We ran r2SCAN on tetragonal InNi2Tb2 (P4/mbm) and found that its main component V_zz of the EFG tensor at Ni is 6.54 ×10²¹ V/m², its quadrupole asymmetry parameter for nickel is 0.10, its size of the Ni NMR quadrupolar coupling C_Q is 25.6 MHz, its highest NQR transition frequency for Ni is 12.8 MHz, its main component V_zz of the EFG tensor at In is 8.73 ×10²¹ V/m² and its quadrupole asymmetry parameter for indium is 0.00.
We ran r2SCAN on cubic IrRuZrHf (F-43m) (remark: metallic, and in good metals electrons carry most of the heat) and found that its B/G ratio is 3.34, its longitudinal elastic wave velocity (v_l) is 4.52 km/s, its shear wave velocity is 2.09 km/s, its v_m is 2.36 km/s, its Debye temp. is 271 K and its amorphous limit of the lattice thermal conductivity is 0.72 W/m·K.
We ran r2SCAN on triclinic NpCuF6 (P-1) and found that its μ_Cu is -0.77 μB and its μ_Np is 2.51 μB.
We ran r2SCAN on tetragonal In2Ir3Mg (P4/mmm) and found that its mean atomic volume is 16.1 Å^3/atom.